Simulation summary

We ran r2SCAN+U on Cs2ThPu3O12 (space group R-3) and found that its electrons per atom (filled shells, Cs 5p) is 5.9, its band centre from the valence band top (filled shells, Cs 5p) is -7.39 eV, its electrons per atom (filled shells, Th 6d) is 1.3, its band centre from the valence band top (filled shells, Th 6d) is -3.09 eV, its electrons per atom (filled shells, Th 5f) is 0.7 and its band centre from the valence band top (filled shells, Th 5f) is -2.00 eV. We ran DFT (r2SCAN) on MnMo₆Se₈ Chevrel phase and found that its electrons per atom (filled shells, Mn 3d) is 5.3, its band centre from the Fermi level (filled shells, Mn 3d) is -4.01 eV, its electrons per atom (filled shells, Mo 4d) is 5.2, its band centre from the Fermi level (filled shells, Mo 4d) is -2.44 eV, its electrons per atom (filled shells, Se 4p) is 4.5 and its band centre from the Fermi level (filled shells, Se 4p) is -3.42 eV. When Tl2MnF5·H2O (space group Cmcm) is calculated with r2SCAN+U+rVV10, the electrons per atom (filled shells, Tl 6s) is 1.9, the band centre from the valence band top (filled shells, Tl 6s) is -2.24 eV, the electrons per atom (filled shells, Tl 6p) is 0.5, the band centre from the valence band top (filled shells, Tl 6p) is -3.56 eV, the electrons per atom (filled shells, Mn 3d) is 4.8 and the band centre from the valence band top (filled shells, Mn 3d) is -3.46 eV. We ran r2SCAN+rVV10 on Bi₅Sb₃ (space group Cm, No. 8) and found that its electrons per atom (filled shells, Bi 6s) is 1.9, its band centre from the Fermi level (filled shells, Bi 6s) is -11.02 eV, its electrons per atom (filled shells, Bi 6p) is 3.0, its band centre from the Fermi level (filled shells, Bi 6p) is -2.96 eV, its electrons per atom (filled shells, Sb 5s) is 1.8 and its band centre from the Fermi level (filled shells, Sb 5s) is -9.12 eV. We ran DFT (r2SCAN) on Zn₂SnSiN₄ (space group I-4, No. 82) and found that its electrons per atom (filled shells, Zn 3d) is 10, its band centre from the valence band top (filled shells, Zn 3d) is -5.20 eV, its electrons per atom (filled shells, Sn 5s) is 1.0, its band centre from the valence band top (filled shells, Sn 5s) is -8.54 eV, its electrons per atom (filled shells, Sn 5p) is 1.3 and its band centre from the valence band top (filled shells, Sn 5p) is -3.94 eV. We ran DFT (r2SCAN) on YCoAl (space group P-62m) and found that its electrons per atom (filled shells, Y 4d) is 2.2, its band centre from the Fermi level (filled shells, Y 4d) is -2.14 eV, its electrons per atom (filled shells, Co 3d) is 7.9, its band centre from the Fermi level (filled shells, Co 3d) is -1.71 eV, its electrons per atom (filled shells, Al 3p) is 2.3 and its band centre from the Fermi level (filled shells, Al 3p) is -2.64 eV. We ran DFT (r2SCAN) on Fe2Pd3Pt (space group Cmcm) and found that its electrons per atom (filled shells, Fe 3d) is 6.4, its band centre from the Fermi level (filled shells, Fe 3d) is -3.72 eV, its electrons per atom (filled shells, Pd 4d) is 9.3, its band centre from the Fermi level (filled shells, Pd 4d) is -3.01 eV, its electrons per atom (filled shells, Pt 5d) is 9.1 and its band centre from the Fermi level (filled shells, Pt 5d) is -3.54 eV. When Ag₅InGa₂ (space group Immm, No. 71) is calculated with DFT (r2SCAN), the electrons per atom (filled shells, Ga 4s) is 1.4, the band centre from the Fermi level (filled shells, Ga 4s) is -6.29 eV, the electrons per atom (filled shells, Ga 4p) is 2.4 and the band centre from the Fermi level (filled shells, Ga 4p) is -3.74 eV. When CrMnP₂ (space group P2₁/m, No. 11) is calculated with DFT (r2SCAN), the electrons per atom (filled shells, Cr 3d) is 5.1, the band centre from the Fermi level (filled shells, Cr 3d) is -2.47 eV, the electrons per atom (filled shells, Mn 3d) is 5.6, the band centre from the Fermi level (filled shells, Mn 3d) is -3.25 eV, the electrons per atom (filled shells, P 3p) is 3.8 and the band centre from the Fermi level (filled shells, P 3p) is -4.02 eV. When C₂₆H₄₀O₂ (space group P-1, No. 2) is calculated with r2SCAN+rVV10, the electrons per atom (filled shells, C 2p) is 3.0, the band centre from the valence band top (filled shells, C 2p) is -5.02 eV, the electrons per atom (filled shells, H 1s) is 0.7, the band centre from the valence band top (filled shells, H 1s) is -5.34 eV, the electrons per atom (filled shells, O 2p) is 4.3 and the band centre from the valence band top (filled shells, O 2p) is -5.08 eV. When Sr4Al6CrO16 (space group I-4m2) is calculated with DFT (r2SCAN), the electrons per atom (filled shells, Al 3p) is 0.7, the band centre from the valence band top (filled shells, Al 3p) is -2.94 eV, the electrons per atom (filled shells, Cr 3d) is 3.9, the band centre from the valence band top (filled shells, Cr 3d) is -3.70 eV, the electrons per atom (filled shells, O 2p) is 5.2 and the band centre from the valence band top (filled shells, O 2p) is -1.99 eV. When Sr₃Ca₄Sn₃N₂ (space group Cmmm, No. 65) is calculated with DFT (r2SCAN), the electrons per atom (filled shells, Sn 5s) is 1.7, the band centre from the Fermi level (filled shells, Sn 5s) is -7.10 eV, the electrons per atom (filled shells, Sn 5p) is 3.8, the band centre from the Fermi level (filled shells, Sn 5p) is -1.73 eV, the electrons per atom (filled shells, N 2p) is 4.9 and the band centre from the Fermi level (filled shells, N 2p) is -2.02 eV. We ran r2SCAN+rVV10 on Ba₄SnAt₄ (space group C2/m, No. 12) and found that its electrons per atom (filled shells, At 6p) is 5.7 and its band centre from the valence band top (filled shells, At 6p) is -3.93 eV. We ran DFT (r2SCAN) on TaSbO5 (space group C2/c) and found that its electrons per atom (filled shells, Ta 5d) is 2.3, its band centre from the valence band top (filled shells, Ta 5d) is -4.05 eV, its electrons per atom (filled shells, Sb 5s) is 0.6, its band centre from the valence band top (filled shells, Sb 5s) is -8.80 eV, its electrons per atom (filled shells, Sb 5p) is 1.0 and its band centre from the valence band top (filled shells, Sb 5p) is -5.48 eV. We ran DFT (r2SCAN) on Ra2B2O5 (space group P-1) and found that its electrons per atom (filled shells, B 2p) is 1.1, its band centre from the valence band top (filled shells, B 2p) is -4.18 eV, its electrons per atom (filled shells, O 2p) is 5.1 and its band centre from the valence band top (filled shells, O 2p) is -2.34 eV. When orthorhombic CaZrO3 (space group Pnma) is calculated with DFT (r2SCAN), the electrons per atom (filled shells, Zr 4d) is 1.8, the band centre from the valence band top (filled shells, Zr 4d) is -2.56 eV, the electrons per atom (filled shells, O 2p) is 5.1 and the band centre from the valence band top (filled shells, O 2p) is -1.47 eV. When C14H15N3 (space group Cc) is calculated with r2SCAN+rVV10, the electrons per atom (filled shells, C 2p) is 2.8, the band centre from the valence band top (filled shells, C 2p) is -5.00 eV, the electrons per atom (filled shells, H 1s) is 0.7, the band centre from the valence band top (filled shells, H 1s) is -6.03 eV, the electrons per atom (filled shells, N 2p) is 3.7 and the band centre from the valence band top (filled shells, N 2p) is -4.90 eV. We ran r2SCAN+U on Zn₂FeIrO₆ (space group P2₁/c, No. 14) and found that its electrons per atom (filled shells, O 2p) is 5.1 and its band centre from the Fermi level (filled shells, O 2p) is -4.21 eV. When NaLiPtF₆ (space group P-31c, No. 163) is calculated with DFT (r2SCAN), the electrons per atom (filled shells, Pt 5d) is 7.4, the band centre from the valence band top (filled shells, Pt 5d) is -3.14 eV, the electrons per atom (filled shells, F 2p) is 5.6 and the band centre from the valence band top (filled shells, F 2p) is -3.33 eV. When BiN2F5 (space group Immm) is calculated with r2SCAN+rVV10, the electrons per atom (filled shells, Bi 6s) is 0.9, the band centre from the valence band top (filled shells, Bi 6s) is -7.73 eV, the electrons per atom (filled shells, Bi 6p) is 0.8, the band centre from the valence band top (filled shells, Bi 6p) is -3.09 eV, the electrons per atom (filled shells, N 2p) is 3.0 and the band centre from the valence band top (filled shells, N 2p) is -1.58 eV. We ran r2SCAN+rVV10 on Rh3Te8 (space group R-3) and found that its electrons per atom (filled shells, Rh 4d) is 8.3, its band centre from the Fermi level (filled shells, Rh 4d) is -3.20 eV, its electrons per atom (filled shells, Te 5s) is 1.9, its band centre from the Fermi level (filled shells, Te 5s) is -12.02 eV, its electrons per atom (filled shells, Te 5p) is 4.0 and its band centre from the Fermi level (filled shells, Te 5p) is -3.86 eV. We ran DFT (r2SCAN) on PrCo₂In (space group Pmma, No. 51) and found that its electrons per atom (filled shells, In 5p) is 2.3 and its band centre from the Fermi level (filled shells, In 5p) is -2.35 eV. When VNiRuGa (space group I-4m2) is calculated with DFT (r2SCAN), the electrons per atom (filled shells, V 3d) is 3.8, the band centre from the Fermi level (filled shells, V 3d) is -2.44 eV, the electrons per atom (filled shells, Ni 3d) is 8.8, the band centre from the Fermi level (filled shells, Ni 3d) is -2.35 eV, the electrons per atom (filled shells, Ru 4d) is 7.4 and the band centre from the Fermi level (filled shells, Ru 4d) is -2.93 eV. We ran r2SCAN+rVV10 on Rb₂BaInAs₂ (space group Pmc2₁, No. 26) and found that its electrons per atom (filled shells, In 5p) is 2.0, its electrons per atom (filled shells, As 4s) is 1.7, its band centre from the Fermi level (filled shells, As 4s) is -10.21 eV, its electrons per atom (filled shells, As 4p) is 4.4 and its band centre from the Fermi level (filled shells, As 4p) is -1.99 eV.